compound, symmetry, functional, remark, result, expt.
NaPSn, No. 186, rev-vdW-DF2, -, atomic volume 25.6 Å³ per atom, -
wurtzite magnesium selenide, -, DFT (r2SCAN), -, E_f -1.47 eV per atom, MgSe (phase not stated): formation enthalpy = -272.9 kJ/mol
CuLiPt, No. 65, DFT (PBE), -, computed electronic band gap 0.00 eV, -
AsPtY, No. 194, r2SCAN+D4, -, atomic volume 20.0 Å³ per atom, -
CaH2Pd, No. 123, DFT (r2SCAN), -, phonon-limited resistivity at 300 K along the most conductive direction (r2SCAN) 6.90 micro-ohm cm; ρ_max/ρ_min over crystal directions in r2SCAN 2.19; r2SCAN electron-phonon resistivity at 77 K in the Ziman approximation 0.85 micro-ohm cm; phonon-limited temperature coefficient of resistivity α (300 K) 0.59 % per K; Drude relaxation time at 300 K (r2SCAN) 16.2 fs; r2SCAN plasma frequency 5.99 eV, -
B2Ca3Pd7, No. 166, DFT (r2SCAN), -, width of the energy window where the principal components of Re ε differ in sign 0.00 eV; C*ab 7; CIELAB lightness 80; redness (a*) -2; CIELAB yellow-blue coordinate b* 6; smallest eigenvalue of the plasma frequency tensor 2.46 eV, -
Au3LiO2, No. 72, hybrid DFT (HSE06), -, net magnetization 0.00 Bohr magnetons per atom, -
CuLi2Si, No. 216, "r2SCAN, from the optical spectrum", -, ħω_p (Drude) 7.04 eV, -
S7Y5, No. 12, DFT (r2SCAN), -, mass per unit volume 4.04 g/cm3; energy relative to the most stable decomposition products 1 meV atom⁻¹; atomization energy per atom 5.84 eV per atom; electronic density of states at the Fermi level N(EF) 0.12 per eV per atom, density = 4.1 g/cm³
CaGeSb2, No. 123, DFT (r2SCAN), -, width of the energy window where the principal components of Re ε differ in sign 0.00 eV; C*ab 3; CIELAB lightness 91; redness (a*) 0.00; CIELAB yellow-blue coordinate b* 3; smallest eigenvalue of the plasma frequency tensor 6.26 eV, -
Cl4CuNbO, No. 5, r2SCAN+D4, -, atomic volume 20.3 Å³ per atom, -
AgAs3K2Se6, No. 14, r2SCAN+rVV10, -, E_f -0.53 eV per atom, -
Cl2CsCu2I, No. 11, r2SCAN+rVV10, without LO-TO splitting, top zone-centre optical mode 242 cm^-1, -
LiMg2P2Pt2, No. 115, DFT (r2SCAN), -, mass per unit volume 7.80 g/cm3; energy relative to the most stable decomposition products 212 meV atom⁻¹; atomization energy per atom 3.96 eV per atom; electronic density of states at the Fermi level N(EF) 0.20 per eV per atom, -
rock-salt tantalum carbide, -, DFT (PBEsol), -, logarithmic average phonon frequency ω_log with spin-orbit coupling 22.6 meV; London magnetic penetration depth of the defect-free crystal with spin-orbit coupling (SOC) 32 nm; clean-limit coherence length with SOC 91 nm; superconducting gap variation over the Fermi surface with SOC 25 %; λ⟨ω²⟩ with SOC 1196 meV², -
Ge3Ni5Sr2, No. 166, r2SCAN+rVV10, -, mass per unit volume 6.58 g/cm3; energy relative to the most stable decomposition products 6 meV atom⁻¹; atomization energy per atom 4.50 eV per atom; electronic density of states at the Fermi level N(EF) 0.51 per eV per atom, -